When a C atom (in a molecule with no bond to the surface; bonded to H, 2 C and Ru; one of 5 alike) of intact adsorbed RuCpEt(CO)2 on non-crystalline SiO2 carrying 4.1 OH per nm² of surface (adsorbed at an areal density of 0.69/nm²) is calculated with r2SCAN on r2SCAN+rVV10 geometries (remark: one small patch, and a learned potential made the glass; the surface is metastable, as it has a lower form), the ground-state q_Bader(C) is -0.09 e, the Bader charge on core-ionised C, counting the hole's positive charge is -1.23 e, the gain in QTAIM electron population of the adsorbate due to the core hole (exaggerates the charge transfer) is 0.05 and the peak-to-peak variation of the initial-state carbon 1s shift among like atoms is 0.22 eV. We ran r2SCAN on r2SCAN+rVV10 geometries on a C atom (in CHF; bonded to H and F, and to 2 Ru of the surface) of reacted CF (turned into CHF (with H from the slab, on Ru)) on (0001) surface of ruthenium with every fcc hollow occupied by one hydrogen atom (adsorbed at an areal density of 0.99/nm²) (remark: other products may be lower) and found that its ground-state q_Bader(C) is 0.22 e, its Bader charge on core-ionised C, counting the hole's positive charge is -0.42 e and its gain in QTAIM electron population of the adsorbate due to the core hole (exaggerates the charge transfer) is 1.03.